Relaxed structures from a DFT study of a regular Si-Si bond near the interface of SiO2 on relaxed Si0.5Ge0.5(001)

They can include metastable forms and reference structures, such as a clean host or a free molecule. Learned potentials proposed many of the starting structures, and made any amorphous part.

A reaction's end (Ge47H6O73Si89), relaxed in HSE06:
215
Lattice="11.1006 0 0 0 11.1006 0 0.0499 0.6202 30.3851" pbc="T T T"
H 2.689 8.363 0.037
O 10.509 5.479 0.093
O 10.961 0.392 0.352
O 5.447 9.222 0.428
Ge 6.64 1.219 0.5
Si 4.354 4.812 0.499
Ge 1.633 7.38 0.53
O 3.572 10.951 0.463
Si 0.999 1.479 0.804
Si 9.916 10.33 0.844
Si 9.605 4.442 0.947
Si 6.96 6.521 0.913
H 5.999 5.479 1.44
Si 2.756 0.358 1.823
Ge 5.612 3.072 1.794
Si 5.873 8.389 1.773
Si 2.716 5.741 1.921
Ge 0.11 8.649 1.971
Si 8.214 0.228 2.057
Ge 11.024 3.021 2.143
Si 8.461 5.72 2.427
Ge 4.175 1.687 3.249
Ge 4.218 7.198 3.186
Si 6.993 9.815 3.344
Si 1.566 9.963 3.317
Si 1.424 4.401 3.392
Ge 9.596 1.602 3.478
Si 6.981 4.256 3.471
Ge 9.865 7.269 3.484
Ge 5.548 0.164 4.65
Ge 0.052 0.168 4.712
Si 2.82 3.028 4.719
Ge 5.539 5.731 4.692
Si 2.88 8.567 4.689
Ge 0.084 5.76 4.832
Si 8.39 8.586 4.802
Si 8.317 2.986 4.9
Ge 1.456 1.603 6.102
Si 4.157 4.385 6.128
Ge 7.003 7.117 6.104
Ge 1.529 7.177 6.146
Si 4.177 9.931 6.103
Ge 6.957 1.518 6.161
Si 9.725 4.386 6.176
Si 9.754 9.934 6.16
Si 2.805 0.17 7.494
Si 8.372 0.16 7.536
Ge 0.054 3.009 7.517
Ge 5.568 2.998 7.51
Si 2.825 5.731 7.535
Si 8.346 5.726 7.531
Ge 0.064 8.561 7.531
Ge 5.6 8.571 7.482
Ge 4.152 1.583 8.901
Ge 9.736 1.584 8.903
Si 7 4.347 8.907
Si 1.455 4.368 8.906
Ge 4.192 7.15 8.891
Ge 9.716 7.137 8.904
Si 1.469 9.922 8.919
Si 7.006 9.907 8.9
Si 2.808 3.007 10.283
Si 8.377 2.99 10.279
Ge 0.018 5.697 10.286
Ge 5.584 5.718 10.28
Si 2.825 8.54 10.289
Si 8.339 8.546 10.278
Ge 0.052 11.276 10.309
Ge 5.597 11.276 10.285
Si 9.701 9.896 11.64
Ge 1.47 1.616 11.705
Ge 7.024 1.599 11.688
Si 9.715 4.331 11.685
Si 4.163 4.363 11.664
Ge 1.455 7.095 11.662
Ge 6.986 7.13 11.68
Si 4.192 9.902 11.661
Si 8.333 5.688 13.033
Ge 11.084 8.497 12.987
Si 2.863 11.277 13.032
Ge 0.043 3.023 13.115
Ge 5.614 3.065 13.051
Si 2.785 5.661 13.078
Ge 5.551 8.525 13.085
Si 8.383 11.253 13.053
Si 1.408 9.893 14.265
Ge 4.274 1.595 14.419
Ge 9.724 7.02 14.413
Si 7.045 9.855 14.412
Ge 9.714 1.588 14.466
Si 6.954 4.457 14.506
Ge 4.082 7.103 14.467
Si 1.466 4.338 14.564
Si 2.625 8.529 15.728
Si 8.329 3.038 15.799
Si 8.394 8.47 15.771
Ge 0.092 11.224 15.755
Ge 5.727 11.251 15.8
Si 2.832 2.874 15.88
Ge 0.06 5.752 15.964
Ge 5.523 5.84 15.953
Ge 3.759 10.266 16.849
Si 10.199 9.423 16.947
Si 2.02 0.854 16.951
Si 0.832 7.766 17.097
Si 7.136 1.569 17.151
Si 4.222 4.26 17.231
Ge 9.834 4.153 17.317
Si 6.967 7.304 17.263
H 10.826 3.079 17.787
O 8.347 0.938 18.093
O 7.648 6.176 18.208
O 6.392 8.434 18.317
H 3.953 9.887 18.312
Si 5.482 2.628 18.392
O 3.272 5.062 18.35
O 9.803 9.869 18.487
O 1.82 0.747 18.609
O 1.034 7.654 18.748
O 4.312 1.551 18.801
Si 8.799 5.433 19.057
Si 8.903 11.004 19.2
Si 2.877 1.542 19.541
O 0.872 5.183 19.507
O 2.217 2.995 19.617
Si 2.353 4.573 19.593
O 9.821 6.579 19.602
O 6.154 3.091 19.791
Si 0.317 6.671 19.814
Si 6.556 9.075 19.794
O 7.592 10.304 19.844
O 9.825 0.662 20.315
O 5.107 9.601 20.318
O 8.096 4.739 20.352
Si 6.661 4.176 20.849
O 5.549 5.345 20.916
O 7.057 7.961 20.876
O 3.138 1.005 21.027
O 2.962 4.992 21.017
O 3.901 7.396 21.071
O 0.642 7.101 21.331
Si 4.308 8.885 21.538
Si 4.176 5.881 21.552
Si 10.395 11.391 21.79
O 2.993 9.693 21.974
O 9.884 9.885 22.031
O 0.897 11.381 22.025
Si 2.493 11.22 22.2
O 6.802 3.419 22.257
Si 6.808 7.952 22.478
O 5.392 8.713 22.752
O 9.762 1.276 22.89
Si 0.476 6.854 22.913
O 6.79 6.447 23.044
O 4.16 5.776 23.163
O 10.912 5.428 23.268
O 7.974 8.676 23.279
Si 9.508 9.09 23.37
O 3.056 0.567 23.646
O 10.576 7.924 23.557
O 1.894 6.971 23.657
Si 6.483 2.999 23.778
O 5.096 2.197 23.923
Si 9.209 1.946 24.243
O 7.6 1.947 24.265
O 9.695 3.456 24.254
Si 3.155 6.25 24.337
Si 10.02 4.981 24.538
Si 7.079 5.881 24.534
O 6.494 4.374 24.649
Si 4.003 1.318 24.721
O 8.673 5.849 24.714
O 9.56 9.987 24.674
O 2.76 4.945 25.184
O 3.861 7.327 25.306
O 3.065 2.357 25.519
O 9.732 1.24 25.6
O 6.431 6.898 25.626
O 4.676 11.416 25.819
O 10.826 5.128 25.919
Si 10.104 10.805 25.91
O 0.608 10.64 26.047
Si 3.161 3.792 26.227
Si 5.09 7.48 26.338
O 5.15 9.02 26.837
O 4.638 4.029 26.855
Si 4.459 10.47 27.133
O 9.425 10.228 27.26
O 2.864 10.297 27.335
Si 1.392 10.91 27.44
O 2.161 3.828 27.467
Si 10.584 5.071 27.507
O 4.839 6.534 27.644
O 1.312 1.383 27.724
O 9.072 5.527 27.892
O 10.815 3.559 28.072
Si 5.095 4.969 28.08
O 0.555 6.111 28.149
Si 1.172 2.874 28.291
O 6.659 4.715 28.373
O 5.011 11.1 28.535
Si 10.116 9.7 28.623
O 0.581 10.15 28.614
O 10.148 8.106 28.803
Si 7.958 5.392 29.057
H 4.641 7.126 29.342
O 4.231 4.667 29.418
Si 0.159 7.069 29.401
H 7.458 2.276 29.641
O 7.489 6.802 29.74
O 1.578 2.86 29.844
O 9.31 10.349 29.853
O 8.567 4.451 30.244
Si 5.08 11.272 30.176
O 4.77 6.978 30.289
